DFT results

r2SCAN+rVV10 gives the v_Sn[0] defect (site 2 of 2) in a sheet of Sn3PbO4 (32-atom simulation cell) (remark: doubtful) an electron affinity of 4.4 eV.
PET-MAD-S 1.6+D3(BJ) (machine-learned potential) gives trigonal BiSbI6 (No. 149) a formation energy per atom of -0.7 eV per atom.
r2SCAN+rVV10 gives the Br_Te defect in moncheite (PtTe2) (on 1 of 18 sublattice sites) (remark: doubtful: it includes the strain energy of another functional's geometry) a substitution energy of 0.2 eV.
WC predicts that the (001) facet of monoclinic Ni2Cu5 (No. 12) (slab thickness = 14.9 Å) (remark: doubtful: it includes the strain energy of another functional's geometry) has an E_surf of 2.2 J/m^2.
r2SCAN meta-GGA predicts that the As_Si defect (site 1 of 5) in monoclinic ordered Ge0.375Si0.625 (No. 6) (on 1 of 20 sublattice sites) has a lattice parameter along the a axis of 5.511 angstrom, a b of 3.912 angstrom, a unit-cell parameter c of 7.799 angstrom, an avg. dopant–NN distance (4 neighbors) of 2.451 angstrom and a ΔV/V (per-atom volumes) of 0.114 %.
PW91 predicts that the (110) facet of CaF2-type PtAl2 (slab thickness = 6.3 Å) has a WF of 4.6 eV.
HSE06 hybrid DFT predicts that hexagonal Co3Zn2O8 (No. 186) has a calculated widest band gap in the vicinity of the Fermi level of 1.713 eV, a calculated HOMO-LUMO energy gap ΔE_HL of 1.713 eV and a highest spin moment of any atom of 0.794 μ_B.
DFT (PBEsol) gives the (001) facet of cubic ThB12 (No. 225) (slab thickness = 7.6 Å) a WF of 5.0 eV.
HSE06@PBE predicts that trigonal Li2HfF6 (No. 162) has a calculated direct gap E_g,dir of 10.36 eV.
optB88-vdW predicts that the (001) facet of NaCl-type TlBr (slab thickness = 10.2 Å) has an electron affinity of 3.1 eV.
PET-OMat-S (machine-learned potential) gives Ni substituting for Fe in ScTaFe2 (Fm-3m) (1 in 16) a substitution energy of 0.0 eV.
r2SCAN meta-GGA gives the v_Ti[0] defect in AlB2-type TiB2 (No. 191) (24-atom simulation cell, B-rich chemical potentials) an E_f of 2.2 eV.